Computed values

Q: What does DFT-HSE06 give for Hf on Al's site next to Zn on Al's site in wurtzite AlN (P63mc) (charge -1, spin 1/2, about Cs symmetry, nucleus: Al with 4 N at 1.87 to 1.90 Å, 5.28 Å from the atom with the most spin) (remark: rough, as it's sensitive to the k-mesh; the isotropic part lacks core polarization)?
A: The ²⁷Al Fermi contact coupling A_iso is 20.0 MHz and the b(²⁷Al) = (A_∥ − A_iso)/2 is 0.91 MHz.

Q: What does r²SCAN on HSE06 geometries give for a nearest-neighbor Hf_Al–V_Al pair in α-Al₂O₃ (No. 167) (charge +2, spin 2, about C1 symmetry, nucleus: Al with 6 O at 1.82 to 1.95 Å, 1.95 Å from the atom with the most spin, mean of 2 alike) (remark: the ground state is unsure; the isotropic part lacks core polarization)?
A: The ²⁷Al Fermi contact coupling A_iso is -8.51 MHz and the b(²⁷Al) = (A_∥ − A_iso)/2 is -0.30 MHz.

Q: What does DD-PBE0 on HSE06 geometries give for Al on Si's site next to P on Si's site in Si2N2O (Cmc21) (charge +1, spin 1/2, about C1 symmetry, nucleus: Al with 1 O at 1.74 Å and 3 N at 1.79 to 1.92 Å, part of the defect, 1.92 Å from the atom with the most spin) (remark: the isotropic part lacks core polarization)?
A: The ²⁷Al Fermi contact coupling A_iso is -23.5 MHz and the b(²⁷Al) = (A_∥ − A_iso)/2 is 0.70 MHz.

Task: estimate the PBEsol on HSE06 geometries result for a nearest-neighbor Al_Zr–W_Hf pair in ZrHfO₄ (No. 7) (polar orthorhombic phase, Hf and Zr in alternate (001) planes, charge -3, spin 1, about C1 symmetry, nucleus: Al with 6 O at 1.83 to 2.09 Å, part of the defect, 3.66 Å from the atom with the most spin) (remark: the isotropic part lacks core polarization).
Answer: ²⁷Al Fermi contact coupling A_iso 18.2 MHz and b(²⁷Al) = (A_∥ − A_iso)/2 0.91 MHz

Task: estimate the r²SCAN on HSE06 geometries result for Al on Hf's site next to In on Hf's site in monoclinic HfO2 (P21/c) (charge -1, spin 1/2, about C1 symmetry, nucleus: Al with 6 O at 1.84 to 2.18 Å, part of the defect, 1.87 Å from the atom with the most spin) (remark: this charge is never the stable one; the isotropic part lacks core polarization).
Answer: ²⁷Al Fermi contact coupling A_iso -14.3 MHz and b(²⁷Al) = (A_∥ − A_iso)/2 0.81 MHz

Q: What does DFT-HSE06 give for a nearest-neighbor Al_La–Zr_La pair in A-type La₂O₃ (charge 0, spin 1/2, about Cs symmetry, nucleus: Al with 4 O at 1.78 to 1.84 Å, 1 Zr at 3.12 Å and 2 La at 3.23 Å, part of the defect, 3.12 Å from the atom with the most spin) (remark: this charge is never the stable one; the isotropic part lacks core polarization)?
A: The ²⁷Al Fermi contact coupling A_iso is 43.9 MHz and the b(²⁷Al) = (A_∥ − A_iso)/2 is 0.62 MHz.

Task: estimate the r²SCAN on HSE06 geometries result for Al on C's site next to N on C's site in C (Fd-3m) (charge +1, spin 1/2, about Cs symmetry, nucleus: Al with 1 N at 1.76 Å and 3 C at 1.76 to 1.80 Å, part of the defect, 1.79 Å from the atom with the most spin) (remark: probably depends on the cell's size; the isotropic part lacks core polarization).
Answer: ²⁷Al Fermi contact coupling A_iso -17.9 MHz and b(²⁷Al) = (A_∥ − A_iso)/2 15.7 MHz

Task: estimate the r²SCAN on HSE06 geometries result for a nearest-neighbor Al_Si–Al_Si pair in zircon-type ZrSiO₄ (charge -1, spin 1/2, about Cs symmetry, nucleus: Al with 4 O at 1.70 to 1.81 Å, part of the defect, 1.81 Å from the atom with the most spin) (remark: this charge is never the stable one; the isotropic part lacks core polarization).
Answer: ²⁷Al Fermi contact coupling A_iso -21.6 MHz and b(²⁷Al) = (A_∥ − A_iso)/2 1.03 MHz

Task: estimate the DD-PBE0 on HSE06 geometries result for a nearest-neighbor Al_Ti–Hᵢ pair in rutile (TiO₂) (charge -1, spin 1/2, about C1 symmetry, nucleus: Al with 6 O at 1.87 to 1.97 Å, part of the defect, 3.49 Å from the atom with the most spin) (remark: the isotropic part lacks core polarization).
Answer: ²⁷Al Fermi contact coupling A_iso 0.11 MHz and b(²⁷Al) = (A_∥ − A_iso)/2 0.29 MHz